## In2O3 in the amorphous state, O atom (bonded to 3 In; 2.69 Å from the defect) at an O vacancy holding one H (charge +1; as H on metal; the missing O was bonded to 4 In; nearest metals In at 2.3 Å, In at 2.4 Å, In at 2.5 Å, In at 2.5 Å and In at 3.0 Å)
HSE06 on r²SCAN geometries results
remark: such values missed their lab check; a learned potential made the glass
quadrupole coupling C_Q of ¹⁷O: 5.28 MHz

## amorphous In-Ga-Zn-O (In:Ga:Zn = 2:3:1), O atom (bonded to 1 In, 2 Ga and 1 Zn; 3.67 Å from the defect) at interstitial H (charge -1; as H on metal; nearest metals Ga at 1.9 Å, Ga at 2.0 Å, In at 2.0 Å, Zn at 2.6 Å and In at 3.3 Å)
LAK on r²SCAN geometries results
remark: such values missed their lab check; a learned potential made the glass; usually not the lowest form at this charge
quadrupole coupling C_Q of ¹⁷O: 3.77 MHz

## amorphous In-Ga-Zn-O (In:Ga:Zn = 1:4:1), O atom (bonded to 3 Ga; 3.78 Å from the defect) at an O vacancy holding one H (charge -1; as H on metal; the missing O was bonded to 2 Ga; nearest metals Ga at 1.9 Å, Ga at 2.3 Å, Zn at 2.6 Å, Ga at 2.9 Å and Zn at 3.0 Å)
LAK on r²SCAN geometries results
remark: such values missed their lab check; a learned potential made the glass; metals trap two of the electrons, and in HSE06 such forms are almost never as stable as charge +1; the sign means little, as η is near 1
quadrupole coupling C_Q of ¹⁷O: 4.90 MHz

## melt-quenched amorphous InGaZnO4 (quench rate 3 K/ps), O atom (bonded to 2 In and 1 Ga at 1.90 to 2.14 Å), quenched structure 6, no defects
r²SCAN with semicore states results
remark: such values missed their lab check; a learned potential made the glass
quadrupole coupling C_Q of ¹⁷O: 3.72 MHz

## amorphous oxide of Ga and Zn in the atomic ratio 1:1, O atom (bonded to 2 Ga and 2 Zn at 1.88 to 2.47 Å), quenched structure 7, no defects
r²SCAN with semicore states results
remark: such values missed their lab check; a learned potential made the glass
quadrupole coupling C_Q of ¹⁷O: 3.58 MHz

## Ga2O3 in the amorphous state, O atom (neighbours Ga at 1.83 Å (which has 4 O), Ga at 1.89 Å (4 O), Ga at 1.98 Å (5 O); 2.41 Å from the defect) at interstitial H (charge -1; as H on metal; nearest metals Ga at 1.6 Å, Ga at 1.8 Å, Ga at 3.3 Å, Ga at 3.3 Å and Ga at 3.4 Å)
HSE06 on r²SCAN geometries results
remark: such values missed their lab check; a learned potential made the glass; usually not the lowest form at this charge
quadrupole coupling C_Q of ¹⁷O: 5.03 MHz
field-gradient asymmetry η: 0.57

## amorphous In-Ga-Zn-O (In:Ga:Zn = 1:3:2), O atom (bonded to 1 Ga and 2 Zn; 3.28 Å from the defect) at interstitial H (charge +1; as a hydroxyl; nearest metals Ga at 2.3 Å, Zn at 2.4 Å, Zn at 2.4 Å, Ga at 2.7 Å and Zn at 2.7 Å)
HSE06 on r²SCAN geometries results
remark: such values missed their lab check; a learned potential made the glass
quadrupole coupling C_Q of ¹⁷O: 5.61 MHz

## amorphous In-Ga-Zn oxide (In:Ga:Zn = 1:1:4), O atom (bonded to 1 Ga and 3 Zn; 3.43 Å from the defect) at an O vacancy with one H 4.2 Å away (charge -1; as H on metal; the missing O was bonded to 4 Zn; the metals nearest to the vacant site are Zn at 1.5 Å, Zn at 1.7 Å, In at 2.1 Å, Zn at 2.7 Å and Zn at 3.3 Å)
HSE06 on r²SCAN geometries results
remark: such values missed their lab check; a learned potential made the glass; it may ionize in a larger cell; metals trap two of the electrons, and in HSE06 such forms are almost never as stable as charge +1
quadrupole coupling C_Q of ¹⁷O: -2.35 MHz

## amorphous oxide of In and Zn in the atomic ratio 1:1, O atom (bonded to 2 In and 3 Zn at 1.91 to 2.43 Å), quenched structure 5, no defects
r²SCAN with semicore states results
remark: such values missed their lab check; a learned potential made the glass; the sign means little, as η is near 1
quadrupole coupling C_Q of ¹⁷O: 1.61 MHz

## amorphous In-Ga-Zn-O (In:Ga:Zn = 3:1:1), O atom (bonded to 2 In, 1 Ga and 1 Zn at 1.93 to 2.34 Å), quenched structure 7, no defects
r²SCAN with semicore states results
remark: such values missed their lab check; a learned potential made the glass
quadrupole coupling C_Q of ¹⁷O: 2.39 MHz

## amorphous oxide of Ga and Zn in the atomic ratio 1:5, O atom (bonded to 1 Ga and 3 Zn; 3.11 Å from the defect) at interstitial H (charge -1; as a hydroxyl; nearest metals Zn at 2.4 Å, Zn at 2.5 Å, Zn at 2.5 Å, Zn at 2.8 Å and Zn at 3.1 Å)
DFT (r2SCAN) results
remark: such values missed their lab check; a learned potential made the glass; it may ionize in a larger cell; metals trap two of the electrons, and in HSE06 such forms are almost never as stable as charge +1; the sign means little, as η is near 1
quadrupole coupling C_Q of ¹⁷O: 1.70 MHz
field-gradient asymmetry η: 0.96

## amorphous oxide of In and Ga in the atomic ratio 1:1, O atom (bonded to 1 In and 2 Ga; 2.66 Å from the defect) at an O vacancy holding one H (charge +1; as H on metal; the missing O was bonded to 2 In and 2 Ga; nearest metals Ga at 1.6 Å, In at 2.2 Å, In at 2.3 Å, Ga at 2.6 Å and Ga at 3.6 Å)
LAK on r²SCAN geometries results
remark: such values missed their lab check; a learned potential made the glass
quadrupole coupling C_Q of ¹⁷O: 5.42 MHz

## amorphous oxide of In and Ga in the atomic ratio 2:1, O atom (bonded to 3 In and 1 Ga at 1.93 to 2.36 Å), quenched structure 5, no defects
LAK on r²SCAN geometries results
remark: such values missed their lab check; a learned potential made the glass
quadrupole coupling C_Q of ¹⁷O: -3.08 MHz

## amorphous Ga-Zn oxide (Ga:Zn = 2:1), O atom (bonded to 2 Ga and 1 Zn; 3.53 Å from the defect) at interstitial H (charge +1; as a hydroxyl; nearest metals Ga at 2.3 Å, Ga at 2.4 Å, Ga at 2.6 Å, Ga at 3.3 Å and Ga at 3.3 Å)
HSE06 on r²SCAN geometries results
remark: such values missed their lab check; a learned potential made the glass
quadrupole coupling C_Q of ¹⁷O: 4.84 MHz

## amorphous In-Ga oxide (In:Ga = 1:2), O atom (bonded to 1 In and 3 Ga; to 1 In and 2 Ga without the defect; 2.65 Å from the defect) at an O vacancy (charge +2; the missing O was bonded to 3 Ga; nearest metals Ga at 1.8 Å, Ga at 2.1 Å, Ga at 2.8 Å, In at 3.1 Å and Ga at 3.5 Å)
DFT (r2SCAN) results
remark: such values missed their lab check; a learned potential made the glass; the sign means little, as η is near 1
quadrupole coupling C_Q of ¹⁷O: -1.88 MHz
field-gradient asymmetry η: 0.97

## amorphous In-Ga-Zn oxide (In:Ga:Zn = 1:1:2), O atom (bonded to 1 In, 1 Ga and 1 Zn; 3.92 Å from the defect) at an O vacancy holding one H (charge +1; as H on metal; the missing O was bonded to 1 In and 2 Zn; nearest metals Zn at 1.9 Å, Zn at 1.9 Å, In at 2.8 Å, Ga at 3.2 Å and Ga at 3.4 Å)
DFT (r2SCAN) results
remark: such values missed their lab check; a learned potential made the glass
quadrupole coupling C_Q of ¹⁷O: 5.43 MHz
field-gradient asymmetry η: 0.33

## amorphous oxide of In and Zn in the atomic ratio 1:5, O atom (bonded to 3 In and 1 Zn at 1.96 to 2.31 Å), quenched structure 3, no defects
LAK on r²SCAN geometries results
remark: such values missed their lab check; a learned potential made the glass
quadrupole coupling C_Q of ¹⁷O: 1.79 MHz

## amorphous In-Ga-Zn-O (In:Ga:Zn = 2:1:3), O atom (bonded to 2 In and 2 Zn; 3.16 Å from the defect) at an O vacancy holding one H (charge +1; as H on metal; the missing O was bonded to 3 In and 1 Zn; nearest metals In at 2.0 Å, Zn at 2.3 Å, In at 2.4 Å, In at 2.5 Å and Zn at 2.8 Å)
LAK on r²SCAN geometries results
remark: such values missed their lab check; a learned potential made the glass
quadrupole coupling C_Q of ¹⁷O: -2.03 MHz

## amorphous In-Zn oxide (In:Zn = 5:1), O atom (of a hydroxyl; neighbours In at 2.17 Å (which has 6 O), In at 2.25 Å (6 O), In at 2.25 Å (5 O); H at 0.987 Å; 0.99 Å from the defect) at interstitial H (charge +1; as a hydroxyl; nearest metals In at 2.6 Å, In at 2.7 Å, In at 2.7 Å, In at 2.8 Å and In at 2.8 Å)
HSE06 on r²SCAN geometries results
remark: such values missed their lab check; a learned potential made the glass
quadrupole coupling C_Q of ¹⁷O: -5.05 MHz
field-gradient asymmetry η: 0.29

## amorphous In-Ga-Zn oxide (In:Ga:Zn = 10:1:1), O atom (bonded to 4 In; 3.54 Å from the defect) at interstitial H (charge +1; as a hydroxyl; nearest metals Zn at 2.5 Å, In at 2.8 Å, In at 2.9 Å, In at 3.0 Å and In at 3.0 Å)
DFT (r2SCAN) results
remark: such values missed their lab check; a learned potential made the glass; the structure isn't a minimum in HSE06; includes a lasting rearrangement of the glass
quadrupole coupling C_Q of ¹⁷O: 0.59 MHz
field-gradient asymmetry η: 0.29

## amorphous In-Ga-Zn-O (In:Ga:Zn = 1:2:1), O atom (neighbours Zn at 1.87 Å (which has 4 O), Ga at 1.90 Å (3 O), In at 2.04 Å (5 O); 3.27 Å from the defect) at an O vacancy (charge 0; the missing O was bonded to 2 Ga and 1 Zn; nearest metals Zn at 1.6 Å, Ga at 1.7 Å, Ga at 2.3 Å, Ga at 2.8 Å and Zn at 3.7 Å)
DFT (r2SCAN) results
remark: such values missed their lab check; a learned potential made the glass
quadrupole coupling C_Q of ¹⁷O: 6.11 MHz
field-gradient asymmetry η: 0.42

## amorphous oxide of Ga and Zn in the atomic ratio 5:1, O atom (bonded to 2 Ga and 1 Zn; 3.68 Å from the defect) at interstitial H (charge +1; as a hydroxyl; nearest metals Ga at 2.3 Å, Zn at 2.4 Å, Zn at 2.8 Å, Ga at 3.0 Å and Ga at 3.3 Å)
LAK on r²SCAN geometries results
remark: such values missed their lab check; a learned potential made the glass
quadrupole coupling C_Q of ¹⁷O: 4.27 MHz

## amorphous In-Ga-Zn oxide (In:Ga:Zn = 5:1:6), O atom (bonded to 2 In and 2 Zn at 1.99 to 2.27 Å), defect-free, quenched sample 7
r²SCAN with semicore states results
remark: such values missed their lab check; a learned potential made the glass
quadrupole coupling C_Q of ¹⁷O: -2.96 MHz

## amorphous In-Ga-Zn-O (In:Ga:Zn = 3:2:1), O atom (bonded to 2 In and 1 Ga; 3.88 Å from the defect) at interstitial H (charge -1; as H on metal; nearest metals Ga at 1.7 Å, Zn at 1.7 Å, Ga at 2.4 Å, In at 2.9 Å and In at 2.9 Å)
HSE06 on r²SCAN geometries results
remark: such values missed their lab check; a learned potential made the glass; usually not the lowest form at this charge; the sign means little, as η is near 1
quadrupole coupling C_Q of ¹⁷O: 3.97 MHz